When InO3Sc [No. 148] is calculated with GGA-PBEsol, the formation energy is -2.60 eV per atom.

When TaRuAgNi [Pmmm] is calculated with DFT-LDA, the formation energy is -0.06 eV per atom.

When ZnHg4SSe4 [Imm2] is calculated with r2SCAN meta-GGA, the formation energy is -0.36 eV per atom.

When AlGa2P3 [No. 36] is calculated with GGA-PBEsol, the formation energy is -0.46 eV per atom.

We ran rev-vdW-DF2 on MoNZr2 [No. 71] (remark: doubtful: it includes the strain energy of another functional's geometry) and found that its formation energy is -0.74 eV per atom.

We ran GGA-PBEsol on Al2Co3Hf [No. 123] and found that its formation energy is -0.50 eV per atom.

We ran r2SCAN meta-GGA on IrMo2Nb [No. 131] and found that its formation energy is -0.21 eV per atom.

When BaPb2S3 [No. 71] is calculated with rVV10 (remark: doubtful: it includes the strain energy of another functional's geometry), the formation energy is -1.24 eV per atom.

When Al2BeN4Si [No. 121] is calculated with SevenNet-0 (machine-learned potential), the formation energy is -1.32 eV per atom.

We ran PET-OMAD-S (machine-learned potential) on Nb5Sn2W [No. 115] and found that its formation energy is -0.14 eV per atom.

When MoN3Y [No. 40] is calculated with SCAN (remark: doubtful: it includes the strain energy of another functional's geometry), the formation energy is -1.12 eV per atom.

We ran r2SCAN+SOC on Cd3Mg3Se5Te [P3m1] (remark: doubtful: it includes the strain energy of another functional's geometry) and found that its formation energy is -1.04 eV per atom.

We ran GGA-PBEsol on Rb2Li2Cd2Se3S [C2] and found that its formation energy is -1.04 eV per atom.

When Ag2Au2Sn [No. 8] is calculated with HSE06 hybrid DFT, the formation energy is -0.06 eV per atom.

We ran GGA-PBEsol on MgO6Ta2 [No. 12] and found that its formation energy is -2.84 eV per atom.

We ran AM05 on Hf6Nb2VIn3 [Cmmm] (remark: doubtful: it includes the strain energy of another functional's geometry) and found that its formation energy is -0.13 eV per atom.

When SnGeSeTe [R3m] is calculated with r2SCAN+SOC, the formation energy is -0.21 eV per atom.

When Ca3Sb8Sr [No. 8] is calculated with AM05 (remark: doubtful: it includes the strain energy of another functional's geometry), the formation energy is -0.64 eV per atom.

When AgAuCaMgZn [No. 20] is calculated with MACE-MPA-0 (machine-learned potential), the formation energy is -0.42 eV per atom.

When Pb4SSeTe2 [No. 160] is calculated with AM05 (remark: doubtful: it includes the strain energy of another functional's geometry), the formation energy is -0.28 eV per atom.

We ran AM05+SOC on HfPdTiW [No. 99] (remark: doubtful: it includes the strain energy of another functional's geometry) and found that its formation energy is -0.33 eV per atom.

We ran rev-vdW-DF2 on SSe2Sn4Te [No. 25] and found that its formation energy is -0.44 eV per atom.

We ran PET-OMat-S (machine-learned potential) on Ga5AlPAs5 [P3m1] and found that its formation energy is -0.36 eV per atom.

When La2O6PbSn [No. 148] is calculated with TM (remark: doubtful: it includes the strain energy of another functional's geometry), the formation energy is -2.50 eV per atom.

We ran PET-OMat-S (machine-learned potential) on Lu3S2 [No. 166] and found that its formation energy is -1.52 eV per atom.

We ran HSE06 hybrid DFT on HfP2Si2Ta [No. 99] (remark: doubtful: it includes the strain energy of another functional's geometry) and found that its formation energy is -0.78 eV per atom.

When CuGa2LiS4 [No. 82] is calculated with rMS-RPBEl (remark: doubtful: it includes the strain energy of another functional's geometry), the formation energy is -0.73 eV per atom.

We ran HSE06 hybrid DFT on BNbRu [No. 189] (remark: doubtful: it includes the strain energy of another functional's geometry) and found that its formation energy is -0.69 eV per atom.

We ran rVV10 on BiBrCa4STe [No. 119] and found that its formation energy is -1.67 eV per atom.

When Y2SeH4 [R-3m] is calculated with HSE06 hybrid DFT, the formation energy is -1.11 eV per atom.

When C40 CrSi2 [P6222] is calculated with GGA-PBEsol, the formation energy is -0.47 eV per atom. In experiments on CrSi2 (P6222), the formation enthalpy is -100.5 kJ/mol (hexagonal, 298 K).

We ran r2SCAN meta-GGA on Co2VZn [No. 123] and found that its formation energy is -0.05 eV per atom.